First-principles data

AlInNSb (space group P3m1, #156), neutral antimony on the aluminum site, 36-atom supercell / DFT (PBEsol) / mean outward relaxation of the nearest neighbours around the defect -0.083 Å / greatest distance moved by any host atom 0.307 Å
ordered InAs₀.₅Sb₀.₅ (space group P4̄m2, #115), neutral vacancy on the antimony sublattice, 32-atom supercell / DFT (PBE) / mean outward relaxation of the nearest neighbours around the defect -0.427 Å / greatest distance moved by any host atom 0.618 Å
NbWSTe3 (space group P3m1), neutral W vacancy, 24-atom cell / rev-vdW-DF2 / mean outward relaxation of the nearest neighbours around the defect 0.008 Å / greatest distance moved by any host atom 0.175 Å
AlGaO₃ (space group R32, #155), neutral vacancy on the gallium sublattice, 40-atom supercell / DFT (PBE) / mean outward relaxation of the nearest neighbours around the defect 0.150 Å / greatest distance moved by any host atom 0.363 Å